Simulation summary

With GGA-PBE, we obtain for rock-salt hafnium monocarbide (biaxial ε∥ = +1%, (110) plane) a density of states within about 0.2 eV of the Fermi level of 0.142 states/eV per atom, a Drude plasma energy (mean over directions) of 3.514 eV, a resistivity times mean free path, ρλ (mean over directions) of 27.81 10⁻¹⁶ Ω m², an energy relative to the unstrained cell of 4.111 meV/atom and a mean in-plane stress, positive in tension of 5.232 GPa.
Calculations on tetragonal AgZr2 [I4/mmm] (biaxial ε∥ = -0.75%, (001) plane) with LDA (VWN) yield a density of states within about 0.2 eV of the Fermi level of 0.679 states/eV per atom and a mean Fermi velocity of 4.046 10⁵ m/s.